First-principles data

Compound  Symmetry  System  Method  Lattice constant a [Å]  Lattice constant b [Å]  Lattice constant c [Å]  Density [g/cm³]  Mean distance to the nearest neighbour [Å]  Shortest distance from S to its first shell of neighbours [Å]
PbGeS2  Pmc2_1  -1.5% uniaxial deformation along [100]  rev-vdW-DF2  3.865  4.322  11.14  6.140  2.505  2.363